First-principles data

When the (100) face of rubidium iridium oxide (Rb4IrO4) in I4/m (4.1 Å slab) is calculated with r2SCAN (remark: not the ground state), the net magnetic moment μ is 0.33 Bohr magnetons per atom.
When the (110) surface of MgSnSb2 in I-42d (9.2 Å film) is calculated with PBEsol, the valence band maximum below the vacuum level is 4.81 eV.
We ran HSE03 on D019 Ni3Sn (10-10) (4.5 Å slab) and found that its density of states within about 0.2 eV of the Fermi energy is 0.671 states/eV per atom.
When the (100) surface of UMn4P2 in P42/mnm (3.5 Å film) is calculated with LDA (remark: doubtful), the net magnetic moment μ is 0.60 Bohr magnetons per atom.
We ran HISS on the (100) surface of BaRuIrAs2 in I-4m2 (8.2 Å film) (remark: doubtful: it includes the strain energy of another functional's geometry) and found that its surface energy is 1.22 J/m^2.
We ran HSE06 on P replacing Ge (P(Ge)) in orthorhombic copper metagermanate (on 1 of 6 sublattice sites) (remark: not the ground state; doubtful: it includes the strain energy of another functional's geometry) and found that its ΔE_sub is -0.66 eV.
We ran LDA on Hf3TaSe4Te4 in Cm and found that its density of states within about 0.4 eV of the Fermi energy is 0.365 states/eV per atom.
We ran r2SCAN on the neutral In vacancy (V(In)) in yttrium indium selenide (Y4InSe3) in I4/mmm (32-atom simulation cell) and found that its density of states within about 0.4 eV of the Fermi energy is 0.371 states/eV per atom.